Calculated properties

At the LDA level, monoclinic ZrMoO₅ (Pm, no. 6) (+1% biaxial strain in the (010) plane) shows a calculated E_g of 0.90 eV.
At the PBEsol level, orthorhombic HfTiN (Cmmm, no. 65) shows a length of lattice vector a of 6.954 Å, a length of lattice vector b of 7.508 Å, a unit-cell parameter c of 3.127 Å, a density ρ of 9.780 g cm⁻³, an average nearest-neighbor distance of 2.122 Å and a min. N–1NN distance of 2.087 Å.
According to SCAN, CuPt-ordered In2AsSb (R3m) (remark: doubtful: it includes the strain energy of another functional's geometry) has an enthalpy of formation of -0.22 eV atom⁻¹.
According to PBEsol+D3(BJ), w-BN (+3% uniaxial strain along [0001]) has a m_e* of 0.41 m₀.
According to PBEsol, Ga2PSb (P-4m2) has a length of lattice vector a of 4.076 Å, a unit-cell parameter c of 5.792 Å, a density ρ of 5.043 g cm⁻³, an average nearest-neighbor distance of 2.458 Å, a min. Sb–1NN distance of 2.593 Å and a maximum first-shell Sb–neighbour separation r_max of 2.593 Å.
At the r2SCAN+D3(BJ) level, monoclinic WMo₃S₆Se₂ (Cm, no. 8) shows a length of lattice vector a of 25.69 Å, a length of lattice vector b of 3.201 Å, a unit-cell parameter c of 5.541 Å, a density ρ of 6.133 g cm⁻³, an average nearest-neighbor distance of 2.421 Å and a conventional unit cell angle β of 102.3 deg.
At the LAK level, tetragonal CuAl₄ (I4/mmm, no. 139) shows a calculated E_g of 0.00 eV.
At the vdW-DF-cx level, trigonal SnAsF (P3m1, no. 156) (at 2 GPa) shows a calculated E_g of 0.00 eV.
At the revPBE level, h-ZrRuP shows a near-Fermi-level density of states (DOS, window half-width ≈ 0.2 eV) of 0.643 states/eV per atom.
According to PBEsol, rhombohedral Pb₆PAs₃ (R3̄m, no. 166) (+0.5% biaxial strain in the (0001) plane) has a relative change in the (0001) interplanar spacing of -0.655 %.
According to SevenNet-0 (machine-learned potential), rhombohedral CdHgSeTe (R3m, no. 160) has a volume of 33.5 Å³ per atom.
At the MACE-MPA-0 (machine-learned potential) level, monoclinic HfZrMo₂C₄ (C2/m, no. 12) (-2.4% biaxial strain in the (001) plane) shows an elastic strain energy of 26.77 meV per atom and an average in-plane normal stress (+ tensile, − compressive) of -16.09 GPa.
At the HSE06 level, α-MnTe (+2.4% biaxial strain in the (0001) plane) shows a net magnetization of 0.00 μ_B/atom.
At the PET-OMAD-S (machine-learned potential) level, SiIn (I-4m2) shows a volume of 20.7 Å³ per atom.
At the PBE level, orthorhombic HfTi₂O₆ (C222, no. 21) (at 2 GPa) shows a length of lattice vector a of 5.747 Å, a length of lattice vector b of 10.23 Å, a unit-cell parameter c of 6.433 Å, a density ρ of 3.251 g cm⁻³, an average nearest-neighbor distance of 1.822 Å and a min. Ti–1NN distance of 1.806 Å.
At the PET-MAD-S 1.6 (machine-learned potential) level, monoclinic LaLuF₆ (P2/m, no. 10) shows a VRH shear modulus G of 27.86 GPa, an aggregate Young's modulus Y (VRH) of 74.27 GPa, a polycrystalline Poisson's ratio ν (Hill average) of 0.333, a longitudinal acoustic velocity (polycrystalline average) of 4.436 km/s, a transverse elastic wave velocity in the polycrystal of 2.220 km/s and a Debye temperature from elastic constants of 296.0 K.